First-principles data

tetragonal FePb2 in I4/mcm | DFT (r2SCAN) | calculated electronic band gap 0.00 eV
cubic Ni2SiO4 in Fd-3m, titanium-on-silicon substitution (TiSi), 1 in 4 | LDA+U | calculated widest gap in the density of states around EF 2.548 eV | calculated energy separation between the highest filled and lowest empty states 2.548 eV
trigonal Ag4Zn4InGa3 in P3m1 | PET-MAD-S 1.6 (machine-learned potential) | C44 17.18 GPa | highest Γ-point phonon frequency of the simulation cell 188.7 cm⁻¹ | VRH Poisson's ratio 0.426 | aggregate compressional wave velocity VP 3.255 km/s | shear sound speed (polycrystalline) 1.171 km/s | Debye temperature from elastic constants 154.4 K
SrCa3Rh in P-1 | r²SCAN+SOC | formation enthalpy -0.21 eV atom⁻¹
rhombohedral MgScS2(11-20) surface in R-3m, 7.2 Å film | mBEEF | N(E) within ~0.2 eV of EF 0.729 states/eV per atom
tetragonal SrTiPt2Al in I-4m2, germanium-on-aluminum substitution (GeAl), 1 in 5 | OFR2 | N(E) within ~0.4 eV of EF 0.853 states/eV per atom
monoclinic ordered GaSe0.5S0.5 in Pm, freestanding sheet, 2 layers | TASK | reciprocal of the direction-averaged inverse hole effective mass 6.995 m_0
rhombohedral ordered Ba0.5Sr0.5Cl2(11-20) surface in R-3m, 5.0 Å film | DFT (r2SCAN) | ionisation energy 6.88 eV
monoclinic CsC2N5 in C2/c | DFT (PBEsol) | Debye temperature from elastic constants 186.1 K
monoclinic SbP5 in Cm, tellurium-on-phosphorus substitution (TeP) (site 2 of 5), 1 in 30 | DFT (LDA) (remark: doubtful: it includes the strain energy of another functional's geometry) | substitutional energy 0.39 eV
trigonal V2WMoTe8 in P3m1, chromium-on-molybdenum substitution (Cr_{Mo}), 1 in 4 | rVV10 (remark: doubtful: the moment doesn't fit the electron count, so bands are partly filled on this k-mesh) | calculated energy separation between the highest filled and lowest empty states 0.000 eV
NbMo3Se6Te2 in P3m1 | r²SCAN+rVV10 | N(E) within ~0.4 eV of EF 0.249 states/eV per atom
monoclinic ordered GaSe0.375S0.625 in Cm | rev-vdW-DF2 | electron effective mass 0.16 m_0
monoclinic Sc2Pd2Ge3 in P21/m, neutral scandium vacancy defect (VSc) (12-fold site), 28-atom cell | DFT (PBEsol) | N(E) within ~0.4 eV of EF 0.463 states/eV per atom
tetragonal VNbO4(100) surface in P-421m, 7.0 Å film | DFT (PBEsol) | total magnetic moment per atom 0.22 μB/atom
tetragonal Ti2Rh3 in I4/mmm | DFT (PBEsol) (remark: without LO-TO splitting) | highest phonon wavenumber at q = 0 (without LO–TO splitting) 290 cm⁻¹
IrGeSe, (001) surface slab, about 14 Å thick (on the ordered crystal's own axes), with Te for the outermost Se | DFT (LDA) | E_vac − EF 4.79 eV
tetragonal Ca2MgAu3Al4 in P-4m2, neutral hydrogen in an interstitial position (H_{i}), 30-atom cell | DFT (r2SCAN) | maximum host-atom displacement 0.077 angstrom
triclinic BaCdP2O7 in P-1, sulfur-on-oxygen substitution (SO) (site 2 of 7), 1 in 28 | HISS | calculated widest gap in the density of states around EF 5.931 eV | calculated energy separation between the highest filled and lowest empty states 5.931 eV
hexagonal TiNbWN3 in P-6, neutral tungsten vacancy defect (VW), 36-atom cell, from the pure elements | hybrid DFT (HSE06) (remark: doubtful: it includes the strain energy of another functional's geometry) | E_f 2.83 eV
Hf3WC4 in C2/m, (010) surface, 6.4 Å film | DFT (r2SCAN) | average nearest-neighbor distance ⟨dNN⟩ 2.104 angstrom | vertical distance between the film's topmost and bottommost nuclei 4.766 angstrom | minimum distance between any two atoms 2.019 angstrom
NbSiC2 in Pmn21, (100) surface, 6.3 Å film | hybrid DFT (HSE06) | ionisation energy 4.47 eV
Cs3RbTe2 in P-4m2, neutral Te vacancy, 24-atom cell, from the pure elements | DFT (PBEsol) | E_f 3.49 eV
orthorhombic PtNi5Al6(010) surface in Cmmm, 6.2 Å film | HISS | N(E) within ~0.2 eV of EF 0.296 states/eV per atom